## zinc-blende GaAs (F-43m), La on Ga's site, neutral, La relaxed off the site, 1e20 defects/cm³
PBEsol (partly with r2SCAN force constants) + T-matrix and Boltzmann transport results
remark: the same calculation in r2SCAN missed its lab check; from a small supercell, whose images affect the defect strongly
κ_L (300 K, boundary MFP 20 nm): 4.11 W/m-K
κ_L (300 K, boundary MFP 100 nm): 6.80 W/m-K
κ_L (300 K, boundary MFP 1000 nm): 10.3 W/m-K

## SiO₂/4H-SiC(112̄0) interface, O atom (bonded to 2 Si at 1.59 Å with an angle of 174°; 3.2 Å from the defect's centre; 2.2 Å into the amorphous SiO2 from the interface) at a Si dangling bond (backed by three C) with added F (charge 0; 0.2 Å into the 4H-SiC from the interface) in a stack
r2SCAN ΔSCF on HSE06 geometries results
remark: atoms' shifts narrowly missed their lab check; one small model of the interface
O 1s CLS vs. mean BE inside defect-free a-SiO₂: -0.42 eV

## α-cristobalite SiO₂(101) with a single-silanol density of 4.9 nm⁻², reaction O-InMe2* + NH2 → O-InMe(CH2)* + NH3 (hydrogen abstraction by a radical; following O-H* + InMe3 → O-InMe2* + CH4; the grafted In is bonded to one O and one OH of the surface), 1.63 nm² cell
r2SCAN+rVV10 results
remark: charges from the smooth valence density
QTAIM charge on the reacting C atom at the transition state: -0.53 e
QTAIM charge on the reacting H atom at the transition state: 0.26 e
QTAIM charge on the reacting N atom at the transition state: -1.00 e

## amorphous InGaZnO4 of low density (4.75 g/cm³), O atom (bonded to 1 In and 3 Zn; 3.95 Å from the defect) at interstitial H (charge +1; as a hydroxyl; nearest metals In at 2.6 Å, In at 2.7 Å, Zn at 3.0 Å, Zn at 3.6 Å and Zn at 3.8 Å)
LAK on r2SCAN geometries results
remark: such values missed their lab check; a learned potential made the glass
¹⁷O C_Q: -1.64 MHz

## hydrogen interstitial defect in amorphous In-Ga-Zn oxide of metal composition In:Ga:Zn = 4:2:3, charge -1, as a hydroxyl whose O is bonded to Ga at 1.95 Å, Zn at 2.02 Å, Zn at 2.25 Å, with the next O 1.86 Å from H
DFT (r2SCAN) results
remark: a learned potential made the glass; this method's wavenumbers just missed their lab check
harmonic O-H stretching frequency: 3472 1/cm
O-H bond length: 0.979 Å
net atomic charge of H from Bader analysis: 0.61 e

## bare (111) slab of bixbyite-phase In₂O₃, surface In atom (bonded to 5 O, and to N of the adsorbate; 0.7 Å below the adsorbate-free surface's top heavy atom; one of 2 alike) beside the adsorbed product of the step SiMe3(NMe2) → SiMe3* + NMe2*, coverage 0.56 per nm²
HSE06 ΔSCF on r2SCAN+rVV10 geometries results
remark: its lab check passed, but had no case like this; its calibration, in a metal, may not carry over; the product may have lower forms
In 3d5/2 BE (vs. E_vac of the adsorbate-free surface, one-point calibration to experiment): 449.08 eV

## amorphous In-Zn-O with In:Zn = 1:1, Zn atom (bonded to 4 O; 4.00 Å from the defect) at an O vacancy holding one H (charge -1; as H on metal; the missing O was bonded to 4 In; nearest metals In at 1.9 Å, In at 2.1 Å, In at 2.3 Å, In at 2.6 Å and Zn at 3.1 Å)
HSE06 on r2SCAN geometries results
remark: such values missed their lab check; a learned potential made the glass; it may ionize in a larger cell; metals trap two of the electrons, and in HSE06 such forms are almost never as stable as charge +1
⁶⁷Zn quadrupolar coupling constant C_Q: 25.7 MHz

## hydroxylated monoclinic ZrO2(-111), with 4.5 bridging OH per nm², surface O atom (bonded to H and Zr, and to Cl of the adsorbate; 0.8 Å above the adsorbate-free surface's top heavy atom) beside reacted ClF3 (split into ClF (on O) and 2 × F (on Zr)), coverage 0.75 per nm²
r2SCAN ΔSCF on r2SCAN+rVV10 geometries results
remark: its lab check passed, but had no case like this; other products may be lower
initial-state contribution to the substrate-referenced oxygen 1s binding-energy shift: 3.16 eV

## t-ZrO₂:Bi (P42/nmc) with 6.25% Bi on the cation sublattice and 1.56% charge-compensating V_O on the O sublattice, stress-free, one quasi-random Zr30Bi2O63 cell
r2SCAN+rVV10 results
remark: this method missed its lab check
⟨ε^S⟩, static relative permittivity: 46.8
minimum principal value of the static relative permittivity tensor at fixed strain: 20.9
ε_2^S (static, ε_1^S ≤ ε_2^S ≤ ε_3^S, principal values): 54.3
highest principal component of the static clamped-strain permittivity: 65.3

## one Zn-for-Si substitution 4.4 Å deep in tetragonal MoSi₂(112) with Si termination
RPBE on rescaled rev-vdW-DF2 geometries results
remark: the same calculation in rev-vdW-DF2 missed its lab check on pure metals
formation energy of substitutional Zn on the Si site (referenced to the elemental solids): 1.25 eV

## the reaction cyclo[CH2CH2CH2CH2CH]* → cyclo[CH2CH2CH2CHCH]* + H* on Ru/Si-terminated CsCl-type RuSi(110)
rev-vdW-DF2 results
remark: not checked against measurements
reaction energy with each species adsorbed separately: -0.19 eV

## CO on a TiN(111) slab whose next N layer is fully exchanged for O, coverage 1.08 per nm², intact
vdW-DF2 results
remark: not checked against measurements; an idealized termination
electronic adsorption energy ΔE_ads, exothermic negative: -0.13 eV